Simulation summary

At the DFT-r2SCAN level, HfZrAg in I4mm shows a ΔE<sub>f</sub> of -0.10 eV/atom.

According to r²SCAN+rVV10, LaGeI in No. 164 has a 11 component of the elastic stiffness tensor in Voigt notation of 56.9 GPa, a 12 component of the elastic stiffness tensor in Voigt notation of 34.5 GPa, a 13 component of the elastic stiffness tensor in Voigt notation of 12.0 GPa, a 33 component of the elastic stiffness tensor in Voigt notation of 36.5 GPa, a 44 component of the elastic stiffness tensor in Voigt notation of 10.9 GPa and a 14 component of the elastic stiffness tensor in Voigt notation of 4.9 GPa.